First-principles data

Within harmonic transition-state theory on RPBE//rev-vdW-DF2, breakdown of CCHC(C)O already adsorbed on ruthenium (10-15) into CCHCO* and adsorbed C is found to have a log10 of the rate constant of the forward reaction in s⁻¹ at 200 °C of -0.7, a log10 of the rate constant of the forward reaction in s⁻¹ at 300 °C of 1.8, a log10 of the rate constant of the forward reaction in s⁻¹ at 400 °C of 3.4 and a log10 of the reverse rate constant in s⁻¹ at 300 °C, per site at unit coverages of 3.1. Within harmonic transition-state theory on r²SCAN+rVV10//rev-vdW-DF2, the reaction Cu(CH3N(CH3)CH2CH(CH2)O)* → Cu* + CH3N(CH3)CH2CH(CH2)O* on Al-terminated θ-CuAl2(001) (remark: the same calculation in rev-vdW-DF2 missed its lab check on barriers) is found to have a log10 of the rate constant of the forward reaction in s⁻¹ at 200 °C of 7.0, a log10 of the rate constant of the forward reaction in s⁻¹ at 300 °C of 8.0 and a log10 of the rate constant of the forward reaction in s⁻¹ at 400 °C of 8.7. the reaction MoBr* → Mo* + Br* on Si-terminated tetragonal MoSi2(112) precovered with 7.3 Si per nm² (slab area 1.24 × 10⁻¹⁴ cm² per cell) was studied in harmonic transition-state theory on r²SCAN+rVV10//rev-vdW-DF2 (remark: the same calculation in rev-vdW-DF2 missed its lab check on clean surfaces' barriers; the search may have missed a lower arrangement of the layer; only an estimate, as no saddle converged), where its log10 of the rate constant of the forward reaction in s⁻¹ at 200 °C equals 9.0, its log10 of the rate constant of the forward reaction in s⁻¹ at 300 °C equals 9.6 and its log10 of the rate constant of the forward reaction in s⁻¹ at 400 °C equals 10.0. the reaction Al(CH3)F2* → Al(CH3)F* + F* on Rh(111) was studied in harmonic transition-state theory on RPBE//rev-vdW-DF2 (remark: the saddle has no imaginary mode on a rigid slab), where its log10 of the rate constant of the forward reaction in s⁻¹ at 200 °C equals 1.1, its log10 of the rate constant of the forward reaction in s⁻¹ at 300 °C equals 3.3, its log10 of the rate constant of the forward reaction in s⁻¹ at 400 °C equals 4.8, its log10 of the reverse rate constant in s⁻¹ at 300 °C, per site at unit coverages equals 11.7 and its log10 γ at 300 °C, γ = reaction probability per gas-surface collision equals -10.7. the dissociation step Mo(NH)(CO)(ad) → Mo(CO)(ad) + NH(ad) on β-Mo2N(001) with mixed Mo/N termination was studied in harmonic transition-state theory on optB88-vdW//rev-vdW-DF2 (remark: the same calculation in rev-vdW-DF2 missed its lab check on barriers), where its log10 of the rate constant of the forward reaction in s⁻¹ at 200 °C equals 4.2, its log10 of the rate constant of the forward reaction in s⁻¹ at 300 °C equals 5.9, its log10 of the rate constant of the forward reaction in s⁻¹ at 400 °C equals 7.1 and its log10 of the reverse rate constant in s⁻¹ at 300 °C, per site at unit coverages equals 9.1. the reaction Ta(CH3)3Cl2* + SiCl3* → Ta(CH3)3Cl* + SiCl4* on Si-terminated TaSi2(10-12) was studied in harmonic transition-state theory on r²SCAN+rVV10//rev-vdW-DF2 (remark: the same calculation in rev-vdW-DF2 missed its lab check on barriers), where its log10 k_fwd (s⁻¹ per site, unit coverages) at 200 °C equals -4.8, its log10 k_fwd (s⁻¹ per site, unit coverages) at 300 °C equals -1.7, its log10 k_fwd (s⁻¹ per site, unit coverages) at 400 °C equals 0.6 and its log10 of the reverse rate constant in s⁻¹ at 300 °C, per site at unit coverages equals 3.1. the dissociation step *CH3CH(CH3)NCCHNC(CH3)CH3 → *CH3CH(CH3)NCCH + *CH3C(CH3)N on the (100) facet of CoSi terminated by both Co and Si was studied in harmonic transition-state theory on r²SCAN+rVV10//rev-vdW-DF2 (remark: the same calculation in rev-vdW-DF2 missed its lab check on barriers; the barrier may be too low, as DFT didn't follow the whole path; the slab's lower magnetic state isn't used), where its log10 of the rate constant of the forward reaction in s⁻¹ at 200 °C equals -1.5, its log10 of the rate constant of the forward reaction in s⁻¹ at 300 °C equals 1.1, its log10 of the rate constant of the forward reaction in s⁻¹ at 400 °C equals 3.0, its log10 of the reverse rate constant in s⁻¹ at 300 °C, per site at unit coverages equals -2.1 and its log10 γ at 300 °C, γ = reaction probability per gas-surface collision equals 0.0. Within harmonic transition-state theory on r²SCAN+rVV10//rev-vdW-DF2, the reaction Mo(CH3NCH2)(N(CH3)2)* → Mo(N(CH3)2)* + CH3NCH2* on Si-terminated Mo3Si(110) (remark: the same calculation in rev-vdW-DF2 missed its lab check on barriers) is found to have a log10 of the rate constant of the forward reaction in s⁻¹ at 200 °C of 1.5, a log10 of the rate constant of the forward reaction in s⁻¹ at 300 °C of 3.7, a log10 of the rate constant of the forward reaction in s⁻¹ at 400 °C of 5.3 and a log10 of the reverse rate constant in s⁻¹ at 300 °C, per site at unit coverages of 9.0. the reaction acac* → CH3C(O)CC(CH3)O* + H* on Ir(111) (acac: acetylacetonate) was studied in harmonic transition-state theory on RPBE//rev-vdW-DF2, where its log10 of the rate constant of the forward reaction in s⁻¹ at 200 °C equals 11.2, its log10 of the rate constant of the forward reaction in s⁻¹ at 300 °C equals 11.7, its log10 of the rate constant of the forward reaction in s⁻¹ at 400 °C equals 12.0 and its log10 of the reverse rate constant in s⁻¹ at 300 °C, per site at unit coverages equals 5.9. the reaction SiHF* → SiF* + H* on Ni/Si-terminated NiSi(111) was studied in harmonic transition-state theory on rev-vdW-DF2 (remark: this method missed its lab check on barriers; the surface itself rearranges), where its log10 of the rate constant of the forward reaction in s⁻¹ at 200 °C equals 8.9, its log10 of the rate constant of the forward reaction in s⁻¹ at 300 °C equals 9.6, its log10 of the rate constant of the forward reaction in s⁻¹ at 400 °C equals 10.0 and its log10 of the reverse rate constant in s⁻¹ at 300 °C, per site at unit coverages equals 3.1. the reaction MoO2I2* + Si* → MoO2I* + SiI* on Mo(110) was studied in harmonic transition-state theory on optB88-vdW//rev-vdW-DF2 (remark: the same calculation in rev-vdW-DF2 missed its lab check on barriers), where its log10 k_fwd (s⁻¹ per site, unit coverages) at 200 °C equals -1.5, its log10 k_fwd (s⁻¹ per site, unit coverages) at 300 °C equals 1.1 and its log10 k_fwd (s⁻¹ per site, unit coverages) at 400 °C equals 2.8. Within harmonic transition-state theory on RPBE//rev-vdW-DF2, the reaction CH3C(CH2)CH3* → CH3C(CH2)CH2* + H* on Ru/Si-terminated CsCl-type RuSi(110) (remark: the reactant is unbound in this method, so this means little) is found to have a log10 of the rate constant of the forward reaction in s⁻¹ at 200 °C of 3.0, a log10 of the rate constant of the forward reaction in s⁻¹ at 300 °C of 4.6 and a log10 of the rate constant of the forward reaction in s⁻¹ at 400 °C of 5.8. the dissociation step *COOH → *CO + *OH on the (110) facet of CoSi2 terminated by both Co and Si was studied in harmonic transition-state theory on r²SCAN+rVV10//rev-vdW-DF2 (remark: the same calculation in rev-vdW-DF2 missed its lab check on barriers; the saddle is mainly another motion than the bond's breaking), where its log10 of the rate constant of the forward reaction in s⁻¹ at 200 °C equals 3.0, its log10 of the rate constant of the forward reaction in s⁻¹ at 300 °C equals 4.9, its log10 of the rate constant of the forward reaction in s⁻¹ at 400 °C equals 6.2 and its log10 of the reverse rate constant in s⁻¹ at 300 °C, per site at unit coverages equals -6.5. Within harmonic transition-state theory on RPBE//rev-vdW-DF2, the reaction hfac* + CH3CH2OH* → Hhfac* + CH3CH2O* on Cu(111) (Hhfac: hexafluoroacetylacetone (enol), hfac: hexafluoroacetylacetonate) (remark: a lower minimum lies just before the saddle) is found to have a log10 k_fwd (s⁻¹ per site, unit coverages) at 200 °C of 1.2, a log10 k_fwd (s⁻¹ per site, unit coverages) at 300 °C of 2.9 and a log10 k_fwd (s⁻¹ per site, unit coverages) at 400 °C of 4.1. Al(CH3)3* + TiCl4* -> Al(CH3)3Cl* + TiCl3* on Al-terminated Al3Ti (110) was studied in harmonic transition-state theory on rev-vdW-DF2 (remark: this method missed its lab check on barriers; further bonds break past the saddle), where its log10 k_fwd (s⁻¹ per site, unit coverages) at 200 °C equals -1.5, its log10 k_fwd (s⁻¹ per site, unit coverages) at 300 °C equals 1.2, its log10 k_fwd (s⁻¹ per site, unit coverages) at 400 °C equals 3.1 and its log10 of the reverse rate constant in s⁻¹ at 300 °C, per site at unit coverages equals 5.4. the Al(CH3)Cl2* → AlCl2* + CH3* step on the Al-terminated (110) facet of γ-TiAl was studied in harmonic transition-state theory on r²SCAN+rVV10//rev-vdW-DF2 (remark: the same calculation in rev-vdW-DF2 missed its lab check on barriers; the slab's lower magnetic state isn't used), where its log10 of the rate constant of the forward reaction in s⁻¹ at 200 °C equals 8.2, its log10 of the rate constant of the forward reaction in s⁻¹ at 300 °C equals 8.9, its log10 of the rate constant of the forward reaction in s⁻¹ at 400 °C equals 9.4, its log10 of the reverse rate constant in s⁻¹ at 300 °C, per site at unit coverages equals 11.4 and its log10 γ at 300 °C, γ = reaction probability per gas-surface collision equals 0.0. Within harmonic transition-state theory on optB88-vdW//rev-vdW-DF2, the reaction Al(N(CH3)2)3* + RuCl2(CO)3* → Al(N(CH3)2)3Cl* + RuCl(CO)3* on Al-terminated RuAl(100) (remark: the same calculation in rev-vdW-DF2 missed its lab check on barriers; close to its periodic image, so may depend on the cell's size; further bonds break past the saddle) is found to have a log10 k_fwd (s⁻¹ per site, unit coverages) at 200 °C of 1.1, a log10 k_fwd (s⁻¹ per site, unit coverages) at 300 °C of 3.0, a log10 k_fwd (s⁻¹ per site, unit coverages) at 400 °C of 4.3 and a log10 of the reverse rate constant in s⁻¹ at 300 °C, per site at unit coverages of -1.7. the reaction TiCp2* → Ti(cyclo[CCHCHCHCH])(Cp)* + H* on Si-terminated C54-TiSi2(111) was studied in harmonic transition-state theory on RPBE//rev-vdW-DF2, where its log10 of the rate constant of the forward reaction in s⁻¹ at 200 °C equals 2.3, its log10 of the rate constant of the forward reaction in s⁻¹ at 300 °C equals 4.0, its log10 of the rate constant of the forward reaction in s⁻¹ at 400 °C equals 5.1 and its log10 of the reverse rate constant in s⁻¹ at 300 °C, per site at unit coverages equals 4.4. the reaction Pt(CH3C(O)CHC(CH2)O)(acac)* → Pt(acac)* + CH3C(O)CHC(CH2)O* on Si-terminated PtSi(011) (axes b < a < c) (acac: acetylacetonate) was studied in harmonic transition-state theory on optB88-vdW//rev-vdW-DF2 (remark: the same calculation in rev-vdW-DF2 missed its lab check on barriers; the barrier may be far too high, as the path may not begin at the reactant's lowest pose), where its log10 of the rate constant of the forward reaction in s⁻¹ at 200 °C equals 8.6, its log10 of the rate constant of the forward reaction in s⁻¹ at 300 °C equals 9.5, its log10 of the rate constant of the forward reaction in s⁻¹ at 400 °C equals 10.1 and its log10 of the reverse rate constant in s⁻¹ at 300 °C, per site at unit coverages equals 0.7.